{"compound": "PtNiO2", "system": "(11-20) film, about 7 Å thick (on the ordered crystal's own axes), with Hg for the outermost Ni", "method": "PBEsol+DMFT", "largest long-lived d-shell local moment in the paramagnetic state [Bohr magnetons]": 0.978, "largest equal-time local magnetic moment of any d shell [Bohr magnetons]": 1.483, "quasiparticle mass enhancement factor m*/mb": 2.748}
{"compound": "niobium vanadium molybdenum silicide NbVMoSi", "space_group": "Ama2", "method": "PBEsol+DMFT", "largest long-lived d-shell local moment in the paramagnetic state [Bohr magnetons]": 0.193, "largest equal-time local magnetic moment of any d shell [Bohr magnetons]": 1.856, "quasiparticle mass enhancement factor m*/mb": 1.181}
{"compound": "intermetallic ZrMnPt₂", "space_group": "I4/mmm", "system": "substitutional Al on the Pt site, 1 out of 16", "method": "PBEsol+DMFT", "largest long-lived d-shell local moment in the paramagnetic state [Bohr magnetons]": 3.578, "largest equal-time local magnetic moment of any d shell [Bohr magnetons]": 3.717}
{"compound": "MnRhCoGa", "space_group": "F-43m", "system": "V substituting for Mn, 1 in 8", "method": "PBEsol+DMFT", "largest long-lived d-shell local moment in the paramagnetic state [Bohr magnetons]": 3.620, "largest equal-time local magnetic moment of any d shell [Bohr magnetons]": 3.773}
{"compound": "ScCoFeGe2", "space_group": "I-4m2", "method": "PBEsol+DMFT", "largest long-lived d-shell local moment in the paramagnetic state [Bohr magnetons]": 0.317, "largest equal-time local magnetic moment of any d shell [Bohr magnetons]": 1.744, "quasiparticle mass enhancement factor m*/mb": 1.323}
{"compound": "Heusler Co2MnGa", "space_group": "Fm-3m", "system": "Mg substituting for Co, 1 in 16", "method": "PBEsol+DMFT", "largest long-lived d-shell local moment in the paramagnetic state [Bohr magnetons]": 3.333, "largest equal-time local magnetic moment of any d shell [Bohr magnetons]": 3.530}
{"compound": "intermetallic FeMn₄CoPt₄", "space_group": "Amm2", "method": "PBEsol+DMFT", "largest long-lived d-shell local moment in the paramagnetic state [Bohr magnetons]": 3.809, "largest equal-time local magnetic moment of any d shell [Bohr magnetons]": 3.929}
{"compound": "L12 Ni₃Sn", "space_group": "Pm3̄m", "system": "substitutional Re on the Sn site, 1 out of 8", "method": "PBEsol+DMFT", "largest long-lived d-shell local moment in the paramagnetic state [Bohr magnetons]": 0.074, "largest equal-time local magnetic moment of any d shell [Bohr magnetons]": 1.005}
{"compound": "Fe6CoPt", "space_group": "I4/mmm", "method": "PBEsol+DMFT", "largest long-lived d-shell local moment in the paramagnetic state [Bohr magnetons]": 2.277, "largest equal-time local magnetic moment of any d shell [Bohr magnetons]": 2.598}
{"compound": "yttrium iron germanide YFeGe", "space_group": "I4/mmm", "system": "(100) surface, 4.0 Å thin film", "method": "PBEsol+DMFT", "largest long-lived d-shell local moment in the paramagnetic state [Bohr magnetons]": 1.677, "largest equal-time local magnetic moment of any d shell [Bohr magnetons]": 2.290, "quasiparticle mass enhancement factor m*/mb": 2.147}
{"compound": "intermetallic LiZrRhPb", "space_group": "F4̄3m", "method": "PBEsol+DMFT", "largest long-lived d-shell local moment in the paramagnetic state [Bohr magnetons]": 0.000, "largest equal-time local magnetic moment of any d shell [Bohr magnetons]": 1.186}
{"compound": "WMo2O8", "space_group": "P-3m1", "method": "PBEsol+DMFT", "largest long-lived d-shell local moment in the paramagnetic state [Bohr magnetons]": 0.097, "largest equal-time local magnetic moment of any d shell [Bohr magnetons]": 1.592, "quasiparticle mass enhancement factor m*/mb": 1.070}
{"compound": "lithium niobium selenide LiNbSe₃", "space_group": "R3̄", "method": "PBEsol+DMFT", "largest long-lived d-shell local moment in the paramagnetic state [Bohr magnetons]": 0.023, "largest equal-time local magnetic moment of any d shell [Bohr magnetons]": 1.661}
{"compound": "intermetallic TiV₅Pt₂", "space_group": "P4̄m2", "method": "PBEsol+DMFT", "largest long-lived d-shell local moment in the paramagnetic state [Bohr magnetons]": 0.343, "largest equal-time local magnetic moment of any d shell [Bohr magnetons]": 1.938, "quasiparticle mass enhancement factor m*/mb": 1.328}
{"compound": "molybdenum vanadium telluride MoVTe₄", "space_group": "P3̄m1", "system": "substitutional Sb on the vanadium site, 1 out of 6", "method": "PBEsol+DMFT", "largest long-lived d-shell local moment in the paramagnetic state [Bohr magnetons]": 1.113, "largest equal-time local magnetic moment of any d shell [Bohr magnetons]": 2.221}
{"compound": "intermetallic FeCoAl₂ (110)", "space_group": "Fm3̄m", "system": "6.0 Å thin film", "method": "PBEsol+DMFT", "largest long-lived d-shell local moment in the paramagnetic state [Bohr magnetons]": 1.322, "largest equal-time local magnetic moment of any d shell [Bohr magnetons]": 2.035, "quasiparticle mass enhancement factor m*/mb": 2.219}